Simulation summary

Ir4Zn5Ga [C2/m] by r²SCAN -> interband contribution to ε<sub>2</sub> at 3 eV 11, interband contribution to ε<sub>2</sub> at 5 eV 7.2
Pr<sub>3</sub>Sn<sub>5</sub> [Cmcm, No. 63] by r²SCAN -> interband contribution to ε<sub>2</sub> at 0.5 eV 64, interband contribution to ε<sub>2</sub> at 0.75 eV 43, interband contribution to ε<sub>2</sub> at 1 eV 34, interband contribution to ε<sub>2</sub> at 1.25 eV 33, interband contribution to ε<sub>2</sub> at 1.5 eV 29, interband contribution to ε<sub>2</sub> at 2 eV 24
Ti<sub>6</sub>InSb<sub>2</sub> [P-62m, No. 189] by r²SCAN -> interband contribution to ε<sub>2</sub> at 3 eV 12, interband contribution to ε<sub>2</sub> at 5 eV 8.9
La<sub>6</sub>NTe<sub>5</sub> [C2/m, No. 12] by r2SCAN+rVV10 -> interband contribution to ε<sub>2</sub> at 0.5 eV 21, interband contribution to ε<sub>2</sub> at 0.75 eV 25, interband contribution to ε<sub>2</sub> at 1 eV 13, interband contribution to ε<sub>2</sub> at 1.25 eV 6.2, interband contribution to ε<sub>2</sub> at 1.5 eV 3.5, interband contribution to ε<sub>2</sub> at 2 eV 2.6
BiPdSnO<sub>6</sub> [P-31c, No. 163] by r²SCAN -> interband contribution to ε<sub>2</sub> at 3 eV 4.6, interband contribution to ε<sub>2</sub> at 5 eV 5.3
MoNi<sub>6</sub>Sb [Pmm2, No. 25] by r²SCAN -> interband contribution to ε<sub>2</sub> at 3 eV 15, interband contribution to ε<sub>2</sub> at 5 eV 7.9
Ca<sub>2</sub>Au<sub>4</sub>Ga<sub>3</sub>Ge [P-4m2, No. 115] by r²SCAN -> interband contribution to ε<sub>2</sub> at 0.5 eV 74, interband contribution to ε<sub>2</sub> at 0.75 eV 60, interband contribution to ε<sub>2</sub> at 1 eV 42, interband contribution to ε<sub>2</sub> at 1.25 eV 32, interband contribution to ε<sub>2</sub> at 1.5 eV 24, interband contribution to ε<sub>2</sub> at 2 eV 13
La3CuN [Pnma] by r²SCAN -> interband contribution to ε<sub>2</sub> at 3 eV 5.9, interband contribution to ε<sub>2</sub> at 5 eV 6.0